Formula & Space group & Method & Result & lab value \\
\hline
Pt2Al3 & P63/mmc & PBE & ρ 8.977 g/cc; mean nearest-neighbour distance 2.535 Å; length of lattice vector a 3.967 Å; lattice parameter c 12.79 Å; d$_{avg}$ (Al site to first-shell neighbours) 2.592 Å & Pt2Al3 (phase not stated): density = 9.862 g/cm³ (phase stable below 1794 K, X-ray) \\
PtAs$_{2}$ & P-3m1, no. 164 & r²SCAN+D3(BJ) & ρ 10.52 g/cc; mean nearest-neighbour distance 2.519 Å; length of lattice vector a 3.598 Å; lattice parameter c 4.857 Å; average nearest-neighbor distance at the 3-coordinate As site 2.519 Å & PtAs2 (Pa-3): density = 10.79 g/cm³ (300 K) \\
BP & Fmm2, no. 42 & rVV10 & ρ 2.055 g/cc; mean nearest-neighbour distance 1.856 Å; length of lattice vector a 3.219 Å; b-axis length 7.539 Å; lattice parameter c 5.565 Å; average nearest-neighbor distance at the 3-coordinate P site 1.857 Å & BP (sphalerite, F-43m): density = 2.9 g/cm³ (low-temperature form) \\
cubic ZnIn$_{2}$S$_{4}$ & Fd-3m, no. 227 & PBEsol & ρ 4.753 g/cc; mean nearest-neighbour distance 2.430 Å; length of lattice vector a 10.58 Å; average nearest-neighbor distance at the 6-coordinate In site 2.603 Å & density = 4.74 g/cm³ (spinel, prepared at 40 kbar and 670 K, quenched), a = 10.59 Å (spinel, prepared at 40 kbar and 670 K, quenched) \\
In$_{2}$GaAlS$_{6}$ & Cm, no. 8 & PBEsol & ρ 4.162 g/cc; mean nearest-neighbour distance 2.386 Å; length of lattice vector a 15.54 Å; b-axis length 3.740 Å; lattice parameter c 7.298 Å; β (conventional cell) 102.6 deg & - \\
Ni$_{4}$SiV$_{3}$ & Pm, no. 6 & PBEsol & ρ 7.554 g/cc; mean nearest-neighbour distance 2.394 Å; length of lattice vector a 4.428 Å; b-axis length 4.082 Å; lattice parameter c 5.056 Å; β (conventional cell) 90.81 deg & - \\
KLaTi$_{2}$O$_{6}$ & I-42m, no. 121 & PBEsol & ρ 5.234 g/cc; mean nearest-neighbour distance 2.079 Å; length of lattice vector a 5.466 Å; lattice parameter c 7.851 Å; average nearest-neighbor distance at the 12-coordinate K site 2.756 Å & - \\
MoVP$_{2}$I$_{2}$ & P-6m2, no. 187 & r²SCAN+rVV10 & ρ 5.205 g/cc; mean nearest-neighbour distance 2.541 Å; length of lattice vector a 3.699 Å; lattice parameter c 12.45 Å; average nearest-neighbor distance at the 3-coordinate I site 2.811 Å & - \\
Na$_{4}$Au$_{2}$CTe & Amm2, no. 38 & PBEsol & ρ 5.510 g/cc; mean nearest-neighbour distance 2.479 Å; length of lattice vector a 6.975 Å; b-axis length 9.014 Å; lattice parameter c 5.997 Å; average nearest-neighbor distance at the 6-coordinate Te site 2.931 Å & - \\
NbCu & P6$_{3}$/mmc, no. 194 & PBE & ρ 7.807 g/cc; mean nearest-neighbour distance 2.485 Å; length of lattice vector a 4.037 Å; lattice parameter c 4.716 Å; average nearest-neighbor distance at the 6-coordinate Nb site 2.612 Å & - \\
LaAg & Pm-3m, no. 221 & PBEsol & ρ 7.748 g/cc; mean nearest-neighbour distance 3.251 Å; length of lattice vector a 3.754 Å; average nearest-neighbor distance at the 8-coordinate La site 3.251 Å & a = 3.814 Å (CsCl type, polycrystal, 298 K, X-ray diffraction) \\
Ti$_{3}$Ni$_{3}$Ge$_{2}$Si & P-6, no. 174 & PBEsol & ρ 6.839 g/cc; mean nearest-neighbour distance 2.411 Å; length of lattice vector a 6.127 Å; lattice parameter c 3.682 Å; average nearest-neighbor distance at the 8-coordinate Ni site 2.526 Å & - \\
C$_{5}$Si$_{9}$ & R3m, no. 160 & PBEsol & ρ 3.037 g/cc; mean nearest-neighbour distance 1.922 Å; length of lattice vector a 3.145 Å; lattice parameter c 59.89 Å; average nearest-neighbor distance at the 4-coordinate C site 1.908 Å & - \\
LaY$_{2}$AlO$_{6}$ & Pmn2$_{1}$, no. 31 & r2SCAN & ρ 5.246 g/cc; mean nearest-neighbour distance 1.985 Å; length of lattice vector a 8.924 Å; b-axis length 5.584 Å; lattice parameter c 5.586 Å; average nearest-neighbor distance at the 6-coordinate Y site 2.308 Å & - \\
KInHf$_{2}$O$_{6}$ & P4/mmm, no. 123 & r2SCAN & ρ 7.531 g/cc; mean nearest-neighbour distance 2.177 Å; length of lattice vector a 4.068 Å; lattice parameter c 8.087 Å; average nearest-neighbor distance at the 12-coordinate In site 2.727 Å & - \\
ZnSiO$_{3}$ ilmenite & - & PBE & ρ 5.026 g/cc; mean nearest-neighbour distance 1.834 Å; length of lattice vector a 4.808 Å; lattice parameter c 14.01 Å; shortest interatomic distance involving Zn 1.998 Å & density = 5.253 g/cm³ (ilmenite, X-ray density, powder X-ray diffraction), a = 4.746, c = 13.757 Å (ilmenite) \\